Calculated properties

Calculations on the (110) surface of Fe2CoAl in P4/mmm (3.8 Å film) with DFT-PBEsol yield an average nearest-neighbor distance ⟨d_NN⟩ of 2.356 Å, a slab thickness between the outermost nuclei of 2.388 Å and a min. internuclear distance of 2.296 Å.
With DFT-r2SCAN, we obtain for the (10-10) surface of H4NF in P63mc (11.3 Å film) a slab thickness between the outermost nuclei of 10.74 Å and a min. internuclear distance of 1.013 Å.
Calculations on the (111) surface of Co in Fm-3m (8.1 Å film) with WC (remark: doubtful: it includes the strain energy of another functional's geometry) yield a γ_surf of 2.41 J/m^2. Measurements on Co (Fm-3m) find a mean surface energy of 2.282 J/m² (high temperature, near melting point).
Calculations on B2 cesium chloride with DFT-PBEsol yield a mean clamped-ion dielectric constant of 2.974, an orientationally averaged refractive index in the long-wavelength limit of 1.725 and a birefringence n_∥ − n_⊥ relative to the optic axis of 0.000. When it is measured, the electronic permittivity is 2.6 (table mostly at 300 K) and the refractive index is 1.642 (at 589 nm, coordination number 8).
Calculations on a 2D form of orthorhombic ordered W0.5Mo0.5Te2 in Pmma (2 ML) with rev-vdW-DF2 (remark: doubtful) yield a m_e* of 0.57 m0.
Calculations on a 2D form of rhombohedral AuInSe2 in R3m (2 ML) with PBE+D3(BJ) yield a DOS within ~0.2 eV of E_F of 0.158 states/eV per atom.
With DFT-PBE, we obtain for a thin (100)-oriented layer of YMnAl (approximately 10 Å thick, indexed in the ordered unit cell, with As on the outermost Al sites) a calculated energy band gap of 0.00 eV.
With DFT-PBE, we obtain for trigonal TaPbSeS in P31m (remark: doubtful) a DOS within ~0.4 eV of E_F of 0.314 states/eV per atom.